HfGaAl2 (I4/mmm), Cd substituting for Al, 1 in 18 | HSE06 | density of states N(E) averaged over approximately E_F ± 0.4 eV: 0.263 states/eV per atom
monoclinic Mg3Au2Zn4 (C2/m, no. 12) | r²SCAN+SOC | density of states N(E) averaged over approximately E_F ± 0.4 eV: 0.298 states/eV per atom
rhombohedral HfZrIrGa3 (R3m, no. 160) | r²SCAN | density of states N(E) averaged over approximately E_F ± 0.4 eV: 0.559 states/eV per atom | mixing energy relative to Hf2IrGa3 and Zr2IrGa3 in the R-3m structure: 1.236 meV/atom
tetragonal MnFeCoPt (P4mm, no. 99) | PBEsol | a: 2.727 Å | unit-cell edge length c: 19.55 Å
CaIrO3-type MgSiO3, Se_Mg, x_Se = 8.33% | HSE06 | a: 2.674 Å | lattice constant b: 9.206 Å | unit-cell edge length c: 6.786 Å | average distance from the dopant site to its 8 nearest neighbors: 2.329 Å | change in cell volume per atom: 3.284 %
hexagonal Y3PdZn3Si2 (P-62m, no. 189) | HSE06 | calculated band gap: 0.00 eV
trigonal Nb3VGa2C2(11-20) surface (P3m1, no. 156), 6.1-Å-thick slab | r²SCAN | electron work function: 3.57 eV
Ba3ScTi2O9 (P-3m1) | SevenNet-0 (machine-learned potential) | atomic volume: 13.7 A^3/atom
trigonal SrCu2Se2(11-20) surface (P-3m1, no. 164), 4.1-Å-thick slab | rev-vdW-DF2 | calculated lowest direct bandgap: 0.979 eV
tetragonal LaAuN(100) surface (P4/nmm, no. 129), 5.5-Å-thick slab | TM | calculated band gap: 0.00 eV
orthorhombic In3LaY2Ga3 (Amm2, no. 38) | HSE06 | calculated band gap: 0.00 eV
y-Y2Si2O7, La_Y, 1 out of 8 | r²SCAN+D3(BJ)-ATM (remark: doubtful: the cell isn't fully relaxed) | ΔE_sub: 0.46 eV